Within SevenNet-l3i5 (machine-learned potential), Zr2V3Ir (R-3m) is found to have a B0 of 184 GPa.

ordered RbZnAs0.5Sb0.5 (P-6m2) was studied in PET-OMat-S (machine-learned potential), where its B0 equals 25 GPa.

Within HSE06, Ru2Al2Ge (P-3m1) is found to have a B0 of 182 GPa.

Within HSE06, LaFeNiSi2 (I-4m2) is found to have a B0 of 128 GPa.

Al3NbO7 (Cmcm) was studied in B3LYP, where its B0 equals 112 GPa.

TiPdNiAl (F-43m) was studied in MACE-MPA-0 (machine-learned potential), where its B0 equals 144 GPa.

SrAl2Zn2Ga2 (R-3m) was studied in PBEsol, where its B0 equals 55 GPa.

Within SevenNet-l3i5 (machine-learned potential), LaYGe2 (Amm2) is found to have a B0 of 67 GPa.

NaLi3Br4 (Pm-3m) was studied in PBEsol, where its B0 equals 27 GPa.

MgTiF6 (Fm-3m) was studied in PET-MAD-S 1.6+D3(BJ) (machine-learned potential), where its B0 equals 83 GPa.

Within PBEsol, NaCa4B3N6 (Im-3m) is found to have a B0 of 89 GPa.

Mg5HgO6 (C2/m) was studied in PBEsol, where its B0 equals 150 GPa.

ordered Mg0.125Cd0.5Hg0.375Te (P3m1) was studied in PET-MAD-S 1.6+D3(BJ) (machine-learned potential), where its B0 equals 40 GPa.

HfSn2S4Se2 (P-3m1) was studied in optB88-vdW, where its B0 equals 35 GPa.

InGaB2P3Sb (Cm) was studied in MACE-MPA-0 (machine-learned potential) (remark: doubtful: it relaxed to a cell whose proportions differ from the given one's by over 8%), where its B0 equals 73 GPa.

Within PBEsol, LaCuAl6 (P4/mmm) is found to have a B0 of 82 GPa.

Within PBEsol, KAcSeTe (R3m) is found to have a B0 of 28 GPa.

AgAl5 (P-1) was studied in PBEsol, where its B0 equals 89 GPa.

ordered In0.25Al0.75As0.25Sb0.75 (R3m) was studied in PBEsol, where its B0 equals 53 GPa.

Within PBEsol, Ca4Cl5F3 (Pm) is found to have a B0 of 32 GPa.

Hf2GaB6 (P6/mmm) was studied in MACE-MPA-0 (machine-learned potential), where its B0 equals 212 GPa.

Within SevenNet-l3i5 (machine-learned potential), Y2NiZn (Amm2) is found to have a B0 of 64 GPa.

Within PBEsol, RbSc2Br7 (Cmmm) is found to have a B0 of 33 GPa.

Within HSE06, Nb2CSi (Pmm2) is found to have a B0 of 201 GPa.